Crystal, Symmetry, System, Theory, Result
orthorhombic BAl3As4, Amm2, -, PBEsol, longest B–X distance (X = first-shell neighbor) 2.266 angstrom
FeCoB, Pbcm, -0.75% uniaxial strain along [001], PBE, longest B–X distance (X = first-shell neighbor) 2.181 angstrom; mean transverse normal strain 0.226 %
monoclinic B4As3Sb, Cm, biaxially strained by -1% in the (001) plane, PBEsol, longest B–X distance (X = first-shell neighbor) 2.228 angstrom; εzz (z normal to the (001) plane) 0.438 %
β-molybdenum monoboride, Cmcm, under an applied pressure of 2.5 GPa, r²SCAN, longest B–X distance (X = first-shell neighbor) 1.842 angstrom; relative volume change -0.763 %
orthorhombic LaThW2B8, Amm2, -, r²SCAN, longest B–X distance (X = first-shell neighbor) 1.989 angstrom
orthorhombic Mg3B5C, Amm2, biaxially strained by -1.2% in the (010) plane, PBE, longest B–X distance (X = first-shell neighbor) 1.759 angstrom; εzz (z normal to the (010) plane) 0.269 %
orthorhombic AlB5P6, Amm2, under an applied pressure of 6 GPa, PBE+D3(BJ), longest B–X distance (X = first-shell neighbor) 1.927 angstrom; relative volume change -12.74 %
MoFeB8, C2/m, -1.5% uniaxial strain along [010], PBE, longest B–X distance (X = first-shell neighbor) 2.033 angstrom; mean transverse normal strain 0.262 %
orthorhombic CrWB2, Amm2, biaxially strained by +2.4% in the (100) plane, LDA, longest B–X distance (X = first-shell neighbor) 1.781 angstrom; εzz (z normal to the (100) plane) -1.544 %
orthorhombic VMnAl2B2, Amm2, -, PBEsol, longest B–X distance (X = first-shell neighbor) 1.725 angstrom
orthorhombic cobalt monoboride (CoB), Pnma, biaxially strained by -1.6% in the (001) plane, LDA, longest B–X distance (X = first-shell neighbor) 2.090 angstrom; εzz (z normal to the (001) plane) 1.421 %